Bi2O2S (Pnnm), holes by r²SCAN + SOC (remark: The undoped crystal's own electrons and holes change the coefficient by 10 μV/K or more up to 10¹⁸ per cm³ at 900 K, and the second set's often at heavier doping and lower temperature too. Those values hang on the gap, and on giving electrons and holes the same relaxation time. r2SCAN usually makes a gap too narrow. HSE06 gives these bands a gap of 1.25 eV) → thermopower at 900 K for a doping level of 1e+18 cm⁻³ 345 μV K⁻¹, thermopower at 900 K for a doping level of 1e+19 cm⁻³ 608 μV K⁻¹, thermopower at 900 K for a doping level of 1e+20 cm⁻³ 419 μV K⁻¹, thermopower at 900 K for a doping level of 1e+21 cm⁻³ 234 μV K⁻¹
DyBi2O4I (P4/mmm), n-type carriers by r²SCAN + SOC → thermopower at 900 K for a doping level of 1e+18 cm⁻³ -476 μV K⁻¹, thermopower at 900 K for a doping level of 1e+19 cm⁻³ -281 μV K⁻¹, thermopower at 900 K for a doping level of 1e+20 cm⁻³ -112 μV K⁻¹
SrBiVO5 (P-1), free holes by r²SCAN + SOC → thermopower at 900 K for a doping level of 1e+18 cm⁻³ 752 μV K⁻¹, thermopower at 900 K for a doping level of 1e+19 cm⁻³ 554 μV K⁻¹, thermopower at 900 K for a doping level of 1e+20 cm⁻³ 355 μV K⁻¹, thermopower at 900 K for a doping level of 1e+21 cm⁻³ 156 μV K⁻¹
Ba2TeSe (Pmmn), free holes by r²SCAN + SOC → thermopower at 900 K for a doping level of 1e+18 cm⁻³ 686 μV K⁻¹, thermopower at 900 K for a doping level of 1e+19 cm⁻³ 488 μV K⁻¹, thermopower at 900 K for a doping level of 1e+20 cm⁻³ 296 μV K⁻¹, thermopower at 900 K for a doping level of 1e+21 cm⁻³ 130 μV K⁻¹